Simulation summary

In-Pb compound InPb [#12], (010) facet, 10.3 Å thick layer
functional: PBEsol
⟨d$_{NN}$⟩: 3.252 angstrom
geometric slab thickness excluding atomic radii: 8.365 angstrom
shortest interatomic distance: 3.212 angstrom